First-principles data

Task: estimate the transition-state theory on RPBE//r²SCAN+rVV10 result for the etch step (*O)2SiF2 + H(g) → (*O)SiF2• + *OH (H• breaking the Si-O back bond, from the O side; once the site has reacted with 1 HF) on a-SiO2 surface with OH coverage of 4.1 nm⁻² (site with one Si having initial d(Si–F) = 1.57, 1.58 Å and d(Si–O) = 1.60, 1.61 Å, breaking the 1.61 Å bond, cell area 1.45 nm²) (remark: r2SCAN+rVV10 missed its lab check on barriers; a lower path may exist; one patch of a glass that a learned potential made; one site of one small amorphous model; semilocal DFT tends to lower or remove radicals' barriers; the surface is metastable, as it has a lower form).
Answer: log10 of the rate of crossing the barrier in s⁻¹ (from the gas at 1 Torr, per free site, 25 °C) -20.3, log10 of the rate of crossing the barrier in s⁻¹ (from the gas at 1 Torr, per free site, 250 °C) -9.4 and log10 of the rate of crossing the barrier in s⁻¹ (from the gas at 1 Torr, per free site, 600 °C) -3.7

Task: estimate the transition-state theory on HSE06-D3(BJ)//r²SCAN+rVV10 result for the reaction Si-H* + Si2Cl6 → Si-Si(SiCl3)Cl2* + HCl (ligand exchange on a hydrogen-ended surface; SiCl3 = trichlorosilyl) on H/Si(111) at a coverage of one H on each first-layer Si (1.15 nm² supercell) (remark: not checked against measurements).
Answer: log10 of the rate of crossing the barrier in s⁻¹ (from the gas at 1 Torr, per free site, 100 °C) -24.8, log10 of the rate of crossing the barrier in s⁻¹ (from the gas at 1 Torr, per free site, 200 °C) -19.4, log10 of the rate of crossing the barrier in s⁻¹ (from the gas at 1 Torr, per free site, 300 °C) -15.9, log10 of the rate of crossing the barrier in s⁻¹ (from the gas at 1 Torr, per free site, 400 °C) -13.3, log10 of the rate constant of crossing the barrier in s⁻¹ (from the adsorbed state, 100 °C) -18.6 and log10 of the rate constant of crossing the barrier in s⁻¹ (from the adsorbed state, 200 °C) -12.0